Computed values

At the PET-MAD-S 1.6 (machine-learned potential) level, tetragonal BaCu<sub>2</sub>As<sub>2</sub> (I4/mmm, tetragonal) shows a volume of 20.7 Å^3/atom.
At the PW91 level, a (110) film of InP (about 8 Å thick, with Bi for the outermost P) shows an EA of 3.47 eV.